First-principles data

Calculations on the (10-11) surface of Ag4Mn3O8 (space group R32) with r2SCAN+U (remark: may be polar) yield a specific surface energy of 0.92 J/m2.

Calculations on the (111̄) Sr₂LaSbO₆ surface (space group No. 14) with r2SCAN yield a specific surface energy of 1.07 J/m2.

With r2SCAN, we obtain for the (001) surface of Y2InSn3 (space group Amm2) a specific surface energy of 0.76 J/m2.

With r2SCAN, we obtain for the (111) surface of Y4IrCd (space group F-43m) a specific surface energy of 1.07 J/m2.